First-principles data

| formula | system | theory | remark | quadrupole coupling C_Q of ¹⁷O [MHz] | field-gradient asymmetry η |
|---|---|---|---|---|---|
| a-InGaZnO4 model prepared by cooling at 3 K/ps | O atom (bonded to 1 In and 2 Ga at 1.81 to 2.06 Å), defect-free, melt-quenched sample 2 | r²SCAN | such values missed their lab check; a learned potential made the glass | 4.84 | 0.59 |